Simulation summary

At the PET-OMat-S (machine-learned potential) level, a neutral V_Si center in YAlSi in Cmcm, no. 63 (36-atom cell, chemical potentials of the pure elements) shows a defect formation energy of 1.36 eV.

According to MACE-MPA-0 (machine-learned potential), a neutral C interstitial in TaWMoN3 in P3m1 (24-atom cell, from the pure elements) has a defect formation energy of 4.31 eV.

At the DFT-PBE level, a neutral C_Si center (site 3 of 5) in SnSi5C6 in P3m1, no. 156 (48-atom cell, chemical potentials of the pure elements) shows a defect formation energy of 4.21 eV.

At the MACE-MPA-0 (machine-learned potential) level, a neutral V_N center (site 2 of 4) in ordered In0.75Ga0.25N in P3m1, no. 156 (32-atom cell, chemical potentials of the pure elements) shows a defect formation energy of 1.12 eV.